transition-state theory on HSE06-D3(BJ)//r2SCAN+rVV10 predicts that the reaction Ge2H6(g) → GeH3* + GeH3* (dissociative adsorption) at the two atoms of one dimer (bare Si and bare Si) on Si(001)-(2×1) with all other surface sites capped by Cl (surface supercell of 2.36 nm²) (remark: r2SCAN+rVV10 missed its lab check on barriers; a lower path may exist) has a log10 of the rate of crossing the barrier in s⁻¹ (from the gas at 1 Torr, per free site, 400 °C) of 2.1, a log10 of the rate of crossing the barrier in s⁻¹ (from the gas at 1 Torr, per free site, 600 °C) of 2.1, a log10 of the rate of crossing the barrier in s⁻¹ (from the gas at 1 Torr, per free site, 800 °C) of 2.1, a log10 of the rate of crossing the barrier in s⁻¹ (from the gas at 1 Torr, per free site, 1000 °C) of 2.2, a log10 of the rate constant of crossing the barrier in s⁻¹ (from the adsorbed state, 400 °C) of 6.5 and a log10 of the rate constant of crossing the barrier in s⁻¹ (from the adsorbed state, 600 °C) of 8.0. transition-state theory on r2SCAN+rVV10 gives the etch step (*O)3SiF + HF(g) → (*O)2SiF2 + *OH (HF breaking the Si-O back bond) on α-cristobalite SiO2(101) surface with a coverage of 4.9 F/nm² (in-plane cell area of 1.63 nm²) (remark: this method missed its lab check on barriers) a log10 of the rate of crossing the barrier in s⁻¹ (from the gas at 1 Torr, per free site, 25 °C) of -12.4, a log10 of the rate of crossing the barrier in s⁻¹ (from the gas at 1 Torr, per free site, 250 °C) of -6.0, a log10 of the rate of crossing the barrier in s⁻¹ (from the gas at 1 Torr, per free site, 600 °C) of -2.5, a log10 of the rate constant of crossing the barrier in s⁻¹ (from the adsorbed state, 25 °C) of -6.8 and a log10 of the rate constant of crossing the barrier in s⁻¹ (from the adsorbed state, 250 °C) of 1.1.